Calculated properties

| Crystal | Space group | System | Method | Remark | Result | experiment |
|---|---|---|---|---|---|---|
| TaAgCo₄ | F-43m | in the TaRhCo₄ lattice | optB86b-vdW | - | density of states within about 0.2 eV of the Fermi energy 1.392 states/eV per atom; spin polarization around the Fermi energy -54.64 %; maximum local spin moment 0.773 μ_B | - |
| SrAgNiZn | R3m | - | GGA-PBEsol | doubtful | ρ(300 K) 20.1 uOhm cm | - |
| Ir₄Bi₄TeSe₃ | R3 | - | optB88-vdW | - | conduction-band effective mass 0.22 mₑ | - |
| AlB₂PAs₂ | Imm2 | +2% strain applied along the [010] axis | GGA-PBEsol | - | average volume per atom 15.9 Å^3/atom | - |
| InGa₂AlSb₄ | P3m1 | - | r²SCAN | doubtful: the gap is so narrow that the bands may be inverted | conduction-band effective mass 0.05 mₑ | - |
| Ni2AuCu | Cmmm | - | GGA-PBEsol | - | net spin moment 0.13 μ_B/atom | - |
| InGa₂AlAs₄ | P3m1 | - | GW (G0W0@HSE06) | - | theoretical bandgap energy 1.38 eV | - |
| HfTiO₄ | P2₁/m | - | GGA-PBEsol | without LO-TO splitting | highest Γ-point phonon frequency 730 1/cm | - |
| CrW₃Si₈ | C222 | - | SevenNet-l3i5 (machine-learned potential) | - | E_form -0.30 eV/atom | - |
| SrPt₃P | I4mm | - | HSE | - | theoretical bandgap energy 0.00 eV | SrPt3P (P4/nmm): band gap 0 eV (a metal, no gap) |
| CsRbCaClI₃ | Imm2 | - | GGA-PBEsol | - | highest phonon frequency at q = 0 for the cell used in the calculation 275.4 1/cm | - |
| AuCd2AlS4 | I-42m | - | AM05 | - | conduction-band effective mass 0.13 mₑ | - |